First-principles data

According to PBE0, BeCO3 (space group Pma2) has a calculated direct gap Eg^dir of 8.84 eV, a theoretical density of 2.24 g/cm^3 and a decomposition energy ΔEd (compound minus competing phases) of 6 meV per atom.

At the DFT-HSE06 level, Fr₃SnBr₅ (space group C2/c, no. 15) shows a calculated direct gap Eg^dir of 3.57 eV.

At the DFT-HSE06 level, PbSO3 (space group P21/m) shows a calculated direct gap Eg^dir of 4.52 eV.

According to DFT-HSE06, Cs2HfTe3 (space group Cmcm) has a calculated direct gap Eg^dir of 1.60 eV.